Formula & Space group & Theory & Result \\
\hline
NaLu$_5$C$_2$O$_4$ & Cmmm & r2SCAN & volume per atom 13.4 Å3/atom \\
TlVI$_3$ & P6$_3$/mmc & r²SCAN+rVV10 & maximum local moment m$_{max}$ 2.57 μB; magnetic polarization J 0.00 T; energy of the lowest non-ferromagnetic order relative to the ferromagnetic state -96 meV per magnetic atom \\
Cu$_2$NiMnO$_4$ & P2/m & r²SCAN+U & E$_{form}$ -1.26 eV/atom \\
LuCu$_3$Se$_3$ & P$\bar{3}$1m & HSE06 & calculated smallest direct gap 1.94 eV \\